Simulation summary

rhombohedral LiAgF2 in R-3m, -3% [1-100] uniaxial strain, lateral dimensions fixed by MACE-MPA-0 (machine-learned potential) => energy relative to the unstrained cell 3.510 meV/atom, uniaxial stress, positive in tension -3.083 GPa
tetragonal ScHf4N5 in I4/m, uniaxial [110] strain of -2% by GGA-PBEsol => volume 11.1 Å³ per atom